Task: estimate the PET-MAD-S 1.6 (machine-learned potential) result for tetragonal SnTa8 [I4/mmm, No. 139].
Answer: Voigt–Reuss–Hill shear modulus 32.76 GPa, E_VRH 91.58 GPa, C11 168.2 GPa, C12 150.1 GPa, C13 128.1 GPa and C33 192.9 GPa

Task: estimate the PET-OMAD-S (machine-learned potential) result for TaGeSb [P4/nmm].
Answer: Voigt–Reuss–Hill shear modulus 78.45 GPa, E_VRH 196.4 GPa, C11 183.3 GPa, C12 114.4 GPa, C13 80.88 GPa and C33 273.2 GPa

Q: What does GGA-PBEsol give for monoclinic Tl3Cs2Cl5 [C2/m, No. 12]?
A: The Voigt–Reuss–Hill shear modulus is 3.80 GPa, the E_VRH is 10.57 GPa, the Poisson's ratio (Voigt–Reuss–Hill average) is 0.392, the longitudinal wave velocity of the polycrystalline aggregate is 2.081 km/s and the polycrystalline transverse sound velocity is 0.878 km/s.

Task: estimate the SevenNet-l3i5+D3(BJ) (machine-learned potential) result for cubic IrCs3H6 [Fm-3m, No. 225].
Answer: Voigt–Reuss–Hill shear modulus 7.11 GPa, E_VRH 19.83 GPa, C11 36.32 GPa, C12 28.96 GPa, C44 11.02 GPa and Poisson's ratio (Voigt–Reuss–Hill average) 0.395

Q: What does HSE give for monoclinic AlKTe2 [C2/c, No. 15]?
A: The Voigt–Reuss–Hill shear modulus is 6.51 GPa, the E_VRH is 16.51 GPa, the Poisson's ratio (Voigt–Reuss–Hill average) is 0.269, the longitudinal wave velocity of the polycrystalline aggregate is 2.416 km/s, the polycrystalline transverse sound velocity is 1.359 km/s and the Debye temperature (elastic) is 134.1 K.

Task: estimate the GGA-PBEsol result for BaEuH2Cl2 [Imma].
Answer: Voigt–Reuss–Hill shear modulus 21.75 GPa, E_VRH 55.25 GPa, largest normal-mode wavenumber at the simulation cell's Brillouin-zone center 926.9 cm^-1, highest spin magnetic moment among all atomic sites 6.737 Bohr magnetons, E_mix (ref. EuHCl and BaHCl, both P4/nmm) 25.08 meV atom⁻¹ and Poisson's ratio (Voigt–Reuss–Hill average) 0.270

Task: estimate the PET-OMat-S+D3(BJ) (machine-learned potential) result for Hf3S5Te [R3].
Answer: Voigt–Reuss–Hill shear modulus 25.55 GPa, E_VRH 61.27 GPa, C11 120.5 GPa, C12 20.06 GPa, C13 8.24 GPa and C33 38.72 GPa

Q: What does PET-OMAD-S+D3(BJ) (machine-learned potential) give for orthorhombic SnHfS4 [Pmc21, No. 26]?
A: The Voigt–Reuss–Hill shear modulus is 27.28 GPa, the E_VRH is 68.36 GPa and the Poisson's ratio (Voigt–Reuss–Hill average) is 0.253.